According to r2SCAN+SOC, C8H12F6N4O6S2Zn [P-1, #2] has a hole-band spin splitting of 0.00 meV, a spin-splitting coefficient αVB of 0.00 eV Å, a spin-splitting energy ΔE (CB) of 0.00 meV and a k-linear conduction-band spin-splitting coefficient of 0.00 eV Å.
At the r2SCAN+SOC level, rubidium sodium tantalum oxide (RbNaTa2O6) [P4/mmm, #123] shows a hole-band spin splitting of 0.00 meV, a spin-splitting coefficient αVB of 0.00 eV Å, a spin-splitting energy ΔE (CB) of 0.00 meV and a k-linear conduction-band spin-splitting coefficient of 0.00 eV Å.
At the r2SCAN+SOC level, BiCdSe2I [C2/m, #12] shows a hole-band spin splitting of 0.00 meV, a spin-splitting coefficient αVB of 0.00 eV Å, a spin-splitting energy ΔE (CB) of 0.00 meV and a k-linear conduction-band spin-splitting coefficient of 0.00 eV Å.
According to r2SCAN+SOC, strontium bismuth niobium oxide (Sr2BiNbO6) [Pn-3, #201] has a hole-band spin splitting of 0.00 meV, a spin-splitting coefficient αVB of 0.00 eV Å, a spin-splitting energy ΔE (CB) of 0.00 meV and a k-linear conduction-band spin-splitting coefficient of 0.00 eV Å.
At the r2SCAN+SOC level, potassium gallium silicide (KGaSi) [P-6m2, #187] shows a hole-band spin splitting of 0.00 meV and a spin-splitting energy ΔE (CB) of 10 meV.
According to r2SCAN+SOC, Cs5AuO2(CO3) [Pmm2] has a hole-band spin splitting of 8 meV, a spin-splitting coefficient αVB of 0.18 eV Å and a spin-splitting energy ΔE (CB) of 0.00 meV.
At the r2SCAN+SOC level, Pb5Zr4TiO15 [P1] shows a hole-band spin splitting of 11 meV, a spin-splitting coefficient αVB of 0.29 eV Å and a spin-splitting energy ΔE (CB) of 0.00 meV.
According to r2SCAN+SOC, BaScBSe4 [P21/m, #11] has a hole-band spin splitting of 0.00 meV, a spin-splitting coefficient αVB of 0.00 eV Å, a spin-splitting energy ΔE (CB) of 0.00 meV and a k-linear conduction-band spin-splitting coefficient of 0.00 eV Å.